[r²SCAN+rVV10] Hg3Se2S (Cc): volumetric mass density = 7.88 g/cm^3, formation energy with respect to competing phases = 32 meV/atom, atomization energy per atom = 2.00 eV/atom, density of states at the Fermi level = 0.01 per eV per atom
[r²SCAN+U] Cu₂Sr₅O₈ (I4/mmm): volumetric mass density = 5.42 g/cm^3, formation energy with respect to competing phases = 39 meV/atom
[r2SCAN] TiZrN₂ (P4/mmm): volumetric mass density = 6.35 g/cm^3, formation energy with respect to competing phases = 87 meV/atom, atomization energy per atom = 6.85 eV/atom, density of states at the Fermi level = 0.41 per eV per atom
[r²SCAN+rVV10] Zr₂SeS₂ (Fddd): volumetric mass density = 5.10 g/cm^3, formation energy with respect to competing phases = 16 meV/atom, atomization energy per atom = 5.94 eV/atom, density of states at the Fermi level = 0.45 per eV per atom
[r²SCAN+rVV10] LiV6Se8 (P1): volumetric mass density = 5.19 g/cm^3, formation energy with respect to competing phases = 152 meV/atom, atomization energy per atom = 4.46 eV/atom, density of states at the Fermi level = 0.38 per eV per atom
[r2SCAN] Bi2Ge3O9 (P63/m): volumetric mass density = 6.16 g/cm^3, formation energy with respect to competing phases = 21 meV/atom, atomization energy per atom = 4.63 eV/atom
[r²SCAN+rVV10] Sn₃Y₅ (P6₃/mcm): volumetric mass density = 5.87 g/cm^3, formation energy with respect to competing phases = -85 meV/atom, atomization energy per atom = 4.91 eV/atom, density of states at the Fermi level = 0.51 per eV per atom
[r²SCAN+rVV10] IrSi3P3 (P1): volumetric mass density = 5.29 g/cm^3, formation energy with respect to competing phases = 114 meV/atom, atomization energy per atom = 5.09 eV/atom
[r2SCAN] ZrBi₈Y₇Ca₈Se₃₂ (C2/m): volumetric mass density = 5.42 g/cm^3, formation energy with respect to competing phases = 40 meV/atom, atomization energy per atom = 4.23 eV/atom
[r²SCAN+rVV10] wurtzite magnesium selenide (P6₃mc): volumetric mass density = 3.29 g/cm^3, formation energy with respect to competing phases = 19 meV/atom, atomization energy per atom = 3.71 eV/atom; vs observed: MgSe (phase not stated): density = 4.21 g/cm³, cohesive energy = 662 kJ/mol, or 3.43 eV per atom (heats of formation)
[r²SCAN+rVV10] BiAgF₄ (I4₁/amd): volumetric mass density = 7.30 g/cm^3, formation energy with respect to competing phases = 31 meV/atom, atomization energy per atom = 3.69 eV/atom
[r2SCAN] Zn₂RaO₃ (Immm): volumetric mass density = 8.10 g/cm^3, formation energy with respect to competing phases = 32 meV/atom, atomization energy per atom = 4.08 eV/atom
[r²SCAN+U] Cs3RbCu4(SO4)8 (P-1): volumetric mass density = 3.57 g/cm^3, formation energy with respect to competing phases = 45 meV/atom
[r2SCAN] SnCdCu₂SeS₃ (Cm): volumetric mass density = 5.04 g/cm^3, formation energy with respect to competing phases = 18 meV/atom, atomization energy per atom = 3.43 eV/atom
[r2SCAN] Ti8N8H (F-43m), no spin: volumetric mass density = 5.33 g/cm^3, atomization energy per atom = 6.27 eV/atom, density of states at the Fermi level = 0.415 per eV per atom
[r2SCAN] IrMnSi (Pnma): volumetric mass density = 10.71 g/cm^3, formation energy with respect to competing phases = -122 meV/atom, atomization energy per atom = 5.72 eV/atom, density of states at the Fermi level = 0.05 per eV per atom